DFT results

| formula | case | functional | remark | ¹⁷O quadrupole coupling constant (C_Q) [MHz] | asymmetry parameter η of the electric field gradient tensor |
|---|---|---|---|---|---|
| amorphous InGaZnO4 | O atom (bonded to 1 In, 2 Ga and 1 Zn; 2.63 Å from the defect) at an O vacancy (charge 0; the missing O was bonded to 2 In and 1 Ga; nearest metals In at 1.4 Å, Ga at 1.7 Å, In at 2.2 Å, Ga at 3.7 Å and Ga at 3.7 Å) | r²SCAN | such values missed their lab check; a learned potential made the glass | -4.15 | 0.70 |